First-principles data

Crystal	Symmetry	experimental value	Functional	Result
WMnP2	P63/mmc	-	r2SCAN meta-GGA	max. atomic-sphere spin moment m$_{s}$ 2.72 Bohr magnetons; average spin splitting within 1 eV below the valence band maximum 0.048 eV; splitting between spin-up and spin-down bands averaged over the bottom 1 eV of empty states 0.043 eV; maximal spin polarization P of the charge current 0.0 %; energy of the most stable non-altermagnetic spin configuration with respect to the most stable altermagnetic one 17 meV per magnetic atom
Co3Rh2Se8	C2/m	-	r2SCAN meta-GGA	max. atomic-sphere spin moment m$_{s}$ 2.01 Bohr magnetons
Cu2Co3Mn3O16	Cm	-	r2SCAN+U	max. atomic-sphere spin moment m$_{s}$ 2.62 Bohr magnetons
pyrophanite (manganese titanate)	R$\bar{3}$	ordered moment 4.55 μB (I, for Mn, neutron diffraction)	r2SCAN+U	max. atomic-sphere spin moment m$_{s}$ 4.15 Bohr magnetons
KCoO$_{2}$	P4/nmm	-	r2SCAN+U	max. atomic-sphere spin moment m$_{s}$ 2.68 Bohr magnetons
Ca2TaWO6	P21/c	-	r2SCAN+U	max. atomic-sphere spin moment m$_{s}$ 1.43 Bohr magnetons; energy of the most stable non-altermagnetic spin configuration with respect to the most stable altermagnetic one -0.6 meV per magnetic atom
AgCdCl$_{6}$	P$\bar{1}$	-	r2SCAN+rVV10	max. atomic-sphere spin moment m$_{s}$ 0.38 Bohr magnetons
Na4FeI6F	F-43m	-	r2SCAN+U+rVV10	max. atomic-sphere spin moment m$_{s}$ 3.94 Bohr magnetons